Computed values

SevenNet-0 (machine-learned potential) run on SnInCuO4 (Imma) finished: V/N = 13.3 Å³ per atom
PBE+D3(BJ) run on TaNbV2Se10 (Cm) finished: V/N = 27.3 Å³ per atom